Simulation summary

vdW-DF run on Pd₇Te [Fm3̄m] finished: density of states within about 0.4 eV of the Fermi energy = 1.282 states/eV per atom
r2SCAN run on BeCd₂O₃ [Cmc2₁] finished: hole conductivity effective mass (directional harmonic mean) = 1.372 mₑ
EV93 run on Ca2Zn3Ga4Sn [P-4m2] finished: density of states within about 0.4 eV of the Fermi energy = 0.253 states/eV per atom
MACE-MPA-0 (machine-learned potential) run on MgZn2O3 [Cc], (010) surface, 14.5 Å film finished: surface energy = 1.1 J/m2